Simulation summary

a-Al₂₉.₁P₅.₇La₃O₆₂.₃; r2SCAN+rVV10 (remark: a learned potential made the glass); material density 3.367 g cm⁻³; Young's modulus (Y) 119.472 GPa; cation coordination number (mean) 4.675; average bond length d_avg 1.857 angstrom; energy of formation -3.137 eV/atom